Calculations on ZrW2TiSi4 [Pm] with AM05 yield an average DOS within approximately ±0.2 eV of the Fermi level of 0.643 states/eV per atom.
In experiments on unstrained CoFe (wairauite, Pm-3m), the density is 8.2 g/cm³. In experiments on unstrained CoFe (simple cubic, Pm-3m), a = 2.85 Å. Calculations on CoFe [Pm-3m] (+1% uniaxial strain along [111]) with PBEsol yield a cell parameter a of 2.802 Å, a crystallographic density Dx of 8.661 g/cm^3, an average nearest-neighbour interatomic distance of 2.420 Å, a minimum distance from Co to its nearest neighbors of 2.420 Å, a longest Co–X distance (X = first-shell neighbor) of 2.447 Å and a mean ε_trans of -0.224 %.
With PBE, we obtain for LiMg6GaO8 [P4/mmm] (-1% uniaxial strain along [110]) (remark: doubtful) a hole effective mass mh* harmonically averaged over directions of 1.335 m_e.
With PET-OMat-S (machine-learned potential), we obtain for AgAu2 [Immm] (-4.5% biaxial strain in the (001) plane, other dimensions held) (remark: without LO-TO splitting) a maximum zone-center phonon frequency (no LO-TO splitting) of 168 1/cm.